DFT results

Crystal & Space group & Theory & Density [g/cm³] & Energy above competing phases [meV/atom] & Cohesive energy [eV/atom] & States at Fermi level [per eV per atom] \\
\hline
TiTa3B4 & Pmm2 & r²SCAN & 11.92 & -9 & 7.57 & 0.22 \\